Calculated properties

1. Si–F bond cleavage in Si(OH)3-F by H3PO4 in aqueous solution, 3 further explicit waters, etchant at 1 mol/L, an alternative to the lowest path found, associative path: r2SCAN-D4/SMD//B3LYP-D4 (remark: this method missed its lab check) Gibbs energy barrier at 25 °C (largest rise from the reactants or any minimum reached first) 62.8 kJ/mol